| crystal | case | functional | remark | ¹⁷O quadrupolar coupling constant C_Q [MHz] | quadrupolar asymmetry parameter η_Q |
|---|---|---|---|---|---|
| amorphous InGaZnO4 of low density (5.24 g/cm³) | O atom (bonded to 1 Ga and 3 Zn; 3.41 Å from the defect) at an O vacancy (charge 0; the missing O was bonded to 2 Ga and 1 Zn; nearest metals Ga at 1.4 Å, Ga at 1.6 Å, Zn at 2.2 Å, Ga at 3.3 Å and In at 3.3 Å) | r²SCAN | such values missed their lab check; a learned potential made the glass | 2.26 | 0.50 |